Simulation summary

formula & space group & method & Fermi-level DOS projected onto Te 5s orbitals (per eV per Te atom) & Fermi-level DOS projected onto Te 5p orbitals (per eV per Te atom) \\
\hline
Bi2Cu2InO4Te2 & I4/mmm & r2SCAN+rVV10 & 0.015 & 0.55 \\